- bare TiN(100), H2 adsorbed on a full inhibitor layer of HCOOH (bound by HCOOH → CHO2* + ½ H2; 5.6 per nm²), 1.78 nm² cell: r2SCAN+rVV10 change in the cell's dipole moment on adsorption (positive if its positive end points outward) -0.02 e Å, change in work function on adsorption 0.02 eV, zero-point correction to the adsorption energy 0.06 eV, harmonic entropy of adsorption (250 °C, 1 bar) -71 J/(mol K)
- aminated monoclinic HfO2(001), with 3.8 bridging NH2 and 3.8 bridging OH per nm², MoO2Cl2 adsorbed on a full inhibitor layer of aniline (bound by aniline + NH2* → C6H6N* + NH3; 3.8 per nm²), less one molecule per cell,, 1.06 nm² cell, gas at 10 Pa: transition-state theory on r2SCAN+rVV10 (remark: not checked against measurements; the slab has a lower form; with estimated vibrations) log10 of the equilibrium fractional coverage by the intact molecule, ignoring reactions (400 °C) -2.8